First-principles data

| Crystal | Symmetry | Case | Theory | ΔHf [eV atom⁻¹] | expt. |
|---|---|---|---|---|---|
| PbCl2-type SnCl2 | - | - | r2SCAN+rVV10 | -1.22 | formation enthalpy -325.1 kJ/mol (298 K) |
| tetragonal Ba2AcSF5 | #129 | - | SCAN | -3.96 | - |
| tetragonal KMn5Ge3 | #123 | - | r2SCAN | -0.13 | - |
| triclinic Sm4Cd2PdPtO12 | #2 | - | HSEsol | -2.24 | - |
| hexagonal HfN | #194 | - | r2SCAN | -1.77 | HfN (Fm-3m): formation enthalpy -369.2 kJ/mol (298.15 K) |
| monoclinic InMo3O6 | #11 | - | r2SCAN+rVV10 | -1.81 | - |
| cubic Ga3AlSb4 | #215 | - | r2SCAN+rVV10 | -0.21 | - |
| monoclinic TiSbTe4 | #8 | - | r2SCAN+D4 | -0.40 | - |
| monoclinic Bi5Te7 | #12 | without spin polarization | r2SCAN+rVV10 | -0.19 | - |
| hexagonal RhPtSb2 | #187 | - | r2SCAN | -0.47 | - |
| hexagonal Nb2Fe3Al | #194 | - | r2SCAN | -0.20 | - |
| zircon-type ScPO4 | #141 | - | r2SCAN | -3.16 | - |
| Tl3Sc5O12 | R-3 | - | r2SCAN | -2.66 | - |
| tetragonal BaSrSi2P4 | #82 | - | HSEsol | -0.79 | - |
| trigonal TiInB | #164 | - | r2SCAN | -0.60 | - |
| orthorhombic SrSmInS4 | #62 | - | r2SCAN+rVV10 | -1.88 | - |